Simulation summary

Compound; Theory; Remark; Log10 of an upper bound on the rate constant in cm³ molecule⁻¹ s⁻¹ (100 °C, high-pressure limit); Log10 of an upper bound on the rate constant in cm³ molecule⁻¹ s⁻¹ (200 °C, high-pressure limit); Log10 of an upper bound on the rate constant in cm³ molecule⁻¹ s⁻¹ (300 °C, high-pressure limit); Log10 of an upper bound on the rate constant in cm³ molecule⁻¹ s⁻¹ (400 °C, high-pressure limit)
gas-phase ligand exchange Nb((CH3)3CN)(N(CH3)2)3 + Al(CH3)3 → Nb((CH3)3CN)(N(CH3)2)2(CH3) + Al(N(CH3)2)(CH3)2; collision-limit rate theory on ωB97M-V//ωB97X-D3(BJ); "not checked against measurements; no saddle was found, and the real rate may be far lower; the pair may be trapped as a complex"; -9.6; -9.5; -9.5; -9.5